First-principles data

PBEsol+SOC gives MnNi10 intermetallic [#12] a magnetization M of 0.82 μB per atom.
PBEsol+SOC predicts that MgFeSn intermetallic [#129] (spins up-down-up-down) has a magnetization M of 0.00 μB per atom.
LDA+U gives iron(II) oxide (FeO) [#194] (spins 120° spiral) a magnetization M of 0.00 μB per atom.
PBEsol predicts that Rh3Ni intermetallic [#166] has a magnetization M of 0.17 μB per atom.
optB88-vdW gives Ni2In-type FeGeMn [#194] (+3% uniaxial strain along [1-100]) a magnetization M of 1.42 μB per atom.
PBEsol gives MnFeCo2Ni4 intermetallic [#25] (on the lattice of MnFePd2Ni4) a magnetization M of 1.49 μB per atom.
PBEsol gives CrCu2GeSe4 [#121] (-3% biaxial strain in the (001) plane) a magnetization M of 0.42 μB per atom.
HSE06 gives Ge2Mn6P [#189] (spins ferromagnetic) a magnetization M of 1.10 μB per atom.
r2SCAN gives ReFe6Ge6 [P6/mmm] a magnetization M of 1.11 μB per atom.
r2SCAN+rVV10 predicts that manganese ditelluride (MnTe2) [#166] (-0.8% biaxial strain in the (0001) plane) has a magnetization M of 1.05 μB per atom.
HSE06 predicts that La2NiVO6 [R-3] (at 1.5 GPa) has a magnetization M of 0.10 μB per atom.
PBE0 predicts that A-gadolinium oxide has a magnetization M of 2.80 μB per atom.
PBEsol gives B2Fe2N3Y3 [#139] (spins ferromagnetic) a magnetization M of 0.24 μB per atom.
r2SCAN-L predicts that SrNi3O4 [Cmmm] (on the lattice of SrCu3O4) has a magnetization M of 0.25 μB per atom.
HSE06+D3(BJ) predicts that iron tantalum telluride (FeTaTe3) [#11] (spins ferromagnetic) has a magnetization M of 0.49 μB per atom.
PBEsol gives manganese aluminum telluride (Mn3AlTe6) [#6] a magnetization M of 0.97 μB per atom.